Simulation summary

Formula; Space group; Case; Theory; Remark; Frequency of the lowest Γ-point optical mode (negative values denote imaginary frequencies) [1/cm]
TiFeCoNi; Pmm2; -; MACE-MPA-0 (machine-learned potential); -; 140.6
BN; -; freestanding sheet, both in-plane lattice constants changed by +1%; PBEsol; -; 805.2
Al4P2AsSb; Pmm2; at 1.5 GPa; PBE; -; 69.40
MgZnO₂; Pmc2₁, No. 26; +3% [100] uniaxial strain; PET-MAD-S 1.6 (machine-learned potential); -; 104.2
LaYCuO₄; Aem2, No. 39; -; MACE-MPA-0 (machine-learned potential); -; -134.2
Cr₃Mn₃Ir₂; P6̄m2, No. 187; -; SevenNet-l3i5 (machine-learned potential); -; 48.80
Zr₃Nb₂O₁₀; C2/m, No. 12; -; MACE-MPA-0 (machine-learned potential); -; 67.53
tetragonal HfO₂; -; -; PBE; doubtful; 42.20